{"formula": "Ba2AlSi3", "sg": "Imm2", "xc": "BEEF-vdW", "volume [Å³/atom]": 26.4}
{"formula": "ScSi", "sg": "Cmcm", "case": "lattice fixed to that of YSi", "xc": "CHGNet 0.3.0 (machine-learned potential)", "remark": "without LO-TO splitting", "highest zone-center phonon [cm-1]": 267}
{"formula": "Al3BN2Sb2", "sg": "Cm", "xc": "hybrid DFT (HSE06)", "remark": "without LO-TO splitting", "highest zone-center phonon [cm-1]": 814}
{"formula": "ordered SrMgSi0.5Ge0.5", "sg": "Pmc21", "xc": "PET-OMAD-S (machine-learned potential)", "volume [Å³/atom]": 24.9}
{"formula": "AgAlLaY", "sg": "F-43m", "xc": "DFT (r2SCAN)", "density [g/cm³]": 5.726, "mean distance to the nearest neighbour [Å]": 3.245, "lattice constant a [Å]": 7.493, "mean distance from the Ag site to its 8 nearest neighbours [Å]": 3.245}
{"formula": "Al2Hf2Mo3Ta", "sg": "C2", "case": "lattice fixed to that of TaNb2Mo3Al2", "xc": "N12", "density of states within about 0.2 eV of the Fermi level [states/eV per atom]": 1.093}
{"formula": "wolframite InTaO4", "sg": "P2/c", "case": "+6.75% shear strain between [100] and [010]", "xc": "MACE-MPA-0 (machine-learned potential)", "energy relative to the unstrained cell [meV/atom]": 9.718, "shear stress [GPa]": 3.808}
{"formula": "Zn2As3Br", "sg": "C2/c", "xc": "r2SCAN+D3(BJ)-ATM", "static dielectric constant": 12.9}